DFT results

| crystal | symmetry | method | surface energy per unit area [J/m²] |
|---|---|---|---|
| (212) Pt2IrZr surface | No. 123 | r²SCAN | 2.5 |
| (731) Al4ScRbCSe6 surface | No. 216 | r²SCAN+rVV10 | 0.9 |